First-principles data

- CaAl<sub>2</sub>Si<sub>2</sub>O<sub>7</sub>(OH)<sub>2</sub>·H<sub>2</sub>O (space group Cmcm): DFT (r2SCAN) hole eff. mass (a direction) 1.3 m_e, hole eff. mass (b direction) 2.3 m_e
- Ba<sub>3</sub>BiRuIrO<sub>9</sub> (space group Cc): DFT (r2SCAN) hole eff. mass (b direction) 4.1 m_e, hole effective mass perpendicular to the bc plane 5.7 m_e
- KMn6(P3O10)(P2O7)2 (space group P21/m): r2SCAN+U m* of holes at 13° from the normal to (001) 17 m_e
- Na<sub>3</sub>MnNp<sub>2</sub>Se<sub>6</sub> (space group C2/m): r2SCAN+rVV10 hole eff. mass (b direction) 1.8 m_e, hole eff. mass (a direction) 1.8 m_e, effective hole mass along the ab-plane normal 21 m_e
- Li4Tm3YSe8 (space group R-3m): DFT (r2SCAN) m<sub>h</sub>* (ab plane) 1.7 m_e, hole effective mass along the c axis 0.37 m_e
- K<sub>4</sub>Er<sub>3</sub>TmTe<sub>8</sub> (space group R-3m): r2SCAN+rVV10 m<sub>h</sub>* (ab plane) 0.36 m_e, hole effective mass along the c axis 2.3 m_e
- Y3FeO6 (space group Cmc21): r2SCAN+U hole effective mass along the c axis 3.8 m_e, hole eff. mass (a direction) 9.5 m_e, hole eff. mass (b direction) 26 m_e
- SrCuNb<sub>2</sub>O<sub>6</sub>F (space group I-4m2): DFT (r2SCAN) m<sub>h</sub>* (ab plane) 5.9 m_e
- Cs<sub>2</sub>AgVS<sub>4</sub> (space group Fddd): r2SCAN+rVV10 hole eff. mass (a direction) 0.78 m_e, hole eff. mass (b direction) 2.7 m_e, hole effective mass along the c axis 33 m_e
- PrOsH<sub>5</sub> (space group Cmcm): DFT (r2SCAN) hole effective mass along the c axis 0.61 m_e, hole eff. mass (a direction) 3.1 m_e, hole eff. mass (b direction) 11 m_e
- Cu<sub>2</sub>In<sub>2</sub>O<sub>5</sub> (space group Pna2<sub>1</sub>): DFT (r2SCAN) hole eff. mass (a direction) 2.9 m_e, hole eff. mass (b direction) 13 m_e, hole effective mass along the c axis 38 m_e
- Cs<sub>2</sub>TiH<sub>4</sub>F<sub>10</sub> (space group P2<sub>1</sub>/c): DFT (r2SCAN) hole eff. mass (b direction) 18 m_e, hole effective mass at 11° from the normal to the bc plane 34 m_e